| Formula | Symmetry | Case | Functional | Formation energy for E_F in the middle of the band gap [eV] |
|---|---|---|---|---|
| 1T-PtS2 | - | Br-on-S substitution (BrS), in the growth that favours it most | r2SCAN+rVV10 with HSE06 band edges | 1.79 |
| rhombohedral ZnInGaO4 | R3m | N-on-O substitution (NO), site 3a at 0 0 0.1, in the growth that favours it most | r2SCAN with HSE06 band edges | 2.06 |